Calculated properties

AlVO4 (aluminium orthovanadate) (No. 63) was studied in DFT (LDA), where its bulk modulus equals 120 GPa.
Ta2WMo (P4mm) was studied in EAM (force field), where its bulk modulus equals 232 GPa.
Within SevenNet-l3i5 (machine-learned potential), Cs2NaP (No. 194) is found to have a bulk modulus of 16 GPa.
ordered In0.2Al0.8N (No. 44) was studied in DFT-PBEsol, where its bulk modulus equals 186 GPa.
Within DFT-PBEsol, Hf2SnSb3 (No. 115) is found to have a bulk modulus of 97 GPa.
Within GAM, TaNb3Co4Si4 (P-43m) is found to have a bulk modulus of 212 GPa.
In6P5As (Pmm2) was studied in GFN1-xTB (tight binding), where its bulk modulus equals 65 GPa.
Within GFN1-xTB (tight binding), B3N2P (No. 119) is found to have a bulk modulus of 277 GPa.